- ordered LiTa0.5Nb0.5O3 (space group R3), molybdenum dopant on a niobium site (Mo_Nb), site fraction 1/4: DFT (PBEsol) lattice parameter a 5.131 angstrom, cell parameter along the c axis 13.77 angstrom, ⟨d_NN⟩ (dopant site, 6-fold coordination) 1.958 angstrom, relative change in volume per atom -0.424 %
- Li2S (lithium sulphide) (space group Immm), phosphorus dopant on a sulfur site (P_S), +3.6% biaxial strain in the (110) plane, 1/16 doping: DFT (PBE) lattice parameter a 3.984 angstrom, cell length b 4.177 angstrom, cell parameter along the c axis 5.907 angstrom, ⟨d_NN⟩ (dopant site, 8-fold coordination) 2.570 angstrom, relative change in volume per atom -0.286 %
- ordered W0.8Mo0.2S2 (space group Cm): PBE+D3(BJ) lattice parameter a 12.20 angstrom, cell length b 3.157 angstrom, cell parameter along the c axis 14.11 angstrom, mass density 7.348 g/cm^3, average distance from each atom to its closest neighbor 2.405 angstrom, β (conventional cell) 106.7 deg
- ordered In0.5Ga0.5Se0.75Te0.25 (space group P3m1): PBE+D3(BJ) lattice parameter a 3.961 angstrom, cell parameter along the c axis 16.57 angstrom
- alpha-silicon nitride, sulfur dopant on a nitrogen site (S_N) (site 3 of 4), site fraction 1/16: DFT (PBE) lattice parameter a 7.869 angstrom, cell parameter along the c axis 5.752 angstrom, ⟨d_NN⟩ (dopant site, 3-fold coordination) 2.216 angstrom, relative change in volume per atom 3.380 %
- ZrSnS2Se2 (space group P2/m): PBE+D3(BJ) lattice parameter a 5.885 angstrom, cell length b 3.711 angstrom, cell parameter along the c axis 6.582 angstrom, mass density 5.001 g/cm^3, average distance from each atom to its closest neighbor 2.621 angstrom, β (conventional cell) 93.80 deg
- ordered In0.5Al0.5As0.5Sb0.5 (space group R3m), (0001) biaxial strain ε_∥ = -1.2%, ordered-cell indexing: DFT (PBE) lattice parameter a 4.344 angstrom, cell parameter along the c axis 21.55 angstrom
- Ag2Ni3Sn2 (space group C2/m): DFT (PBE) lattice parameter a 11.99 angstrom, cell length b 4.056 angstrom, cell parameter along the c axis 5.405 angstrom, mass density 8.463 g/cm^3, average distance from each atom to its closest neighbor 2.597 angstrom, β (conventional cell) 110.1 deg
- matlockite-type BaFCl: DFT (PBE) lattice parameter a 4.443 angstrom, cell parameter along the c axis 7.349 angstrom, mass density 4.391 g/cm^3, average distance from each atom to its closest neighbor 2.871 angstrom, shortest interatomic contact 2.683 angstrom [expt.: a = 4.39, c = 7.23 Å (E0_1 type), density 4.51 g/cm³ (tetragonal, 291 K)]
- MgZn2O3 (space group P63mc), iron dopant on a zinc site (Fe_Zn) (site 1 of 2), site fraction 1/12: DFT (PBEsol) lattice parameter a 3.259 angstrom, cell parameter along the c axis 15.52 angstrom, ⟨d_NN⟩ (dopant site, 4-fold coordination) 1.963 angstrom, relative change in volume per atom 0.306 %
- GeSiN2O (space group Cm), bismuth dopant on a germanium site (Bi_Ge), 25% Bi substitution: DFT (PBE) lattice parameter a 5.673 angstrom, cell length b 9.396 angstrom, cell parameter along the c axis 5.099 angstrom, ⟨d_NN⟩ (dopant site, 4-fold coordination) 2.185 angstrom, relative change in volume per atom 3.637 %
- Ag3In2Sn (space group P4/mmm), mercury dopant on an indium site (Hg_In), site fraction 1/8: r2SCAN meta-GGA lattice parameter a 3.105 angstrom, cell parameter along the c axis 12.96 angstrom, ⟨d_NN⟩ (dopant site, 12-fold coordination) 3.074 angstrom, relative change in volume per atom -0.206 %
- ordered Hf0.5Ti0.5S2 (space group Cmmm), zirconium dopant on a hafnium site (Zr_Hf), site fraction 1/4: r2SCAN meta-GGA lattice parameter a 8.405 angstrom, cell length b 8.464 angstrom, cell parameter along the c axis 3.575 angstrom, ⟨d_NN⟩ (dopant site, 6-fold coordination) 2.541 angstrom, relative change in volume per atom 0.458 %
- CuPt-ordered Ga0.5In0.5As (space group R3m): r2SCAN meta-GGA lattice parameter a 4.164 angstrom, cell parameter along the c axis 20.47 angstrom, mass density 5.418 g/cm^3, average distance from each atom to its closest neighbor 2.503 angstrom, shortest interatomic contact 2.447 angstrom
- PbBi2Sb2Te7 (space group P3m1), cadmium dopant on an antimony site (Cd_Sb) (site 2 of 2), site fraction 1/6: PBE+D3(BJ) lattice parameter a 4.346 angstrom, cell parameter along the c axis 23.59 angstrom, ⟨d_NN⟩ (dopant site, 6-fold coordination) 3.053 angstrom, relative change in volume per atom -0.701 %
- ordered W0.5Mo0.5OS (space group P-6m2), (0001) biaxial strain ε_∥ = -1%, ordered-cell indexing: PBE+D3(BJ) lattice parameter a 2.939 angstrom, cell parameter along the c axis 11.30 angstrom
- GeSi5 (space group Pmma): DFT (PBEsol) lattice parameter a 3.872 angstrom, cell length b 3.880 angstrom, cell parameter along the c axis 16.42 angstrom
- KBi2 (space group Fd-3m): r2SCAN meta-GGA lattice parameter a 9.498 angstrom [expt.: a = 9.52 Å (cF24)]
- AlB2 (space group P6/mmm), Hg substituting for Al, 1 in 8: DFT (PBEsol) lattice parameter a 3.033 angstrom, cell parameter along the c axis 3.360 angstrom, ⟨d_NN⟩ (dopant site, 12-fold coordination) 2.516 angstrom, relative change in volume per atom 5.327 %
- AgTlSe2 (space group R3m): DFT (PBEsol) lattice parameter a 4.335 angstrom, cell parameter along the c axis 20.88 angstrom, mass density 6.894 g/cm^3, average distance from each atom to its closest neighbor 2.598 angstrom, shortest interatomic contact 2.555 angstrom
- MgTaReZn (space group F-43m): DFT (PBEsol) lattice parameter a 6.307 angstrom
- bismuth-I, tin substitutional (Sn_Bi), 6.25% Sn substitution: DFT (PBE) lattice parameter a 4.552 angstrom, cell parameter along the c axis 12.16 angstrom, ⟨d_NN⟩ (dopant site, 3-fold coordination) 3.060 angstrom, relative change in volume per atom -1.247 %
- ordered In0.6Ga0.4As (space group Cm): r2SCAN meta-GGA lattice parameter a 7.251 angstrom, cell length b 21.04 angstrom, cell parameter along the c axis 4.190 angstrom
- ordered Ga0.5Al0.5P (space group P3m1): DFT (PBEsol) lattice parameter a 3.849 angstrom, cell parameter along the c axis 6.327 angstrom
- wolframite-type manganese molybdate, indium dopant on a manganese site (In_Mn), site fraction 1/4: DFT (PBEsol) (remark: not the ground state) lattice parameter a 4.720 angstrom, cell length b 5.684 angstrom, cell parameter along the c axis 4.976 angstrom, ⟨d_NN⟩ (dopant site, 6-fold coordination) 2.147 angstrom, relative change in volume per atom 2.332 %
- Co3V2Si4 (space group P-3m1), palladium dopant on a cobalt site (Pd_Co) (next to 4 Si and 4 V), 8.33% Pd substitution: DFT (PBEsol) lattice parameter a 3.759 angstrom, cell parameter along the c axis 9.671 angstrom, ⟨d_NN⟩ (dopant site, 8-fold coordination) 2.456 angstrom, relative change in volume per atom 1.592 %
- ordered Ta0.5Nb0.5N (space group P-6m2): DFT (PBEsol) lattice parameter a 2.928 angstrom, cell parameter along the c axis 5.729 angstrom
- ordered SnSSe0.5Te0.5 (space group P3m1), bismuth dopant on a tin site (Bi_Sn) (next to 3 Se and 3 Te), doped with 12.5% bismuth, biaxially strained by -0.75% in the ordered crystal's own (0001) plane: PBE+D3(BJ) lattice parameter a 3.764 angstrom, cell parameter along the c axis 12.37 angstrom, ⟨d_NN⟩ (dopant site, 6-fold coordination) 2.937 angstrom, relative change in volume per atom 1.310 %
- ordered Ge0.25Si0.75 (space group R3m), gallium dopant on a germanium site (Ga_Ge), site fraction 1/7: DFT (PBEsol) lattice parameter a 3.871 angstrom, cell parameter along the c axis 19.10 angstrom, ⟨d_NN⟩ (dopant site, 4-fold coordination) 2.382 angstrom, relative change in volume per atom 0.070 %
- HfZr3O8 (space group Pmm2), Bi substituting for Zr (site 1 of 2), 1 in 6: DFT (PBE) lattice parameter a 3.657 angstrom, cell length b 7.278 angstrom, cell parameter along the c axis 5.342 angstrom, ⟨d_NN⟩ (dopant site, 4-fold coordination) 2.221 angstrom, relative change in volume per atom 3.316 %
- ordered InP0.5Sb0.5 (space group P3m1), sulfur dopant on an antimony site (S_Sb), 11.1% S substitution: DFT (PBEsol) lattice parameter a 4.365 angstrom, cell parameter along the c axis 7.158 angstrom, ⟨d_NN⟩ (dopant site, 4-fold coordination) 2.657 angstrom, relative change in volume per atom -1.027 %
- MnNiP (space group Pnma): DFT-LDA lattice parameter a 5.553 angstrom, cell length b 3.441 angstrom, cell parameter along the c axis 6.608 angstrom, mass density 7.606 g/cm^3, average distance from each atom to its closest neighbor 2.188 angstrom, shortest interatomic contact 2.149 angstrom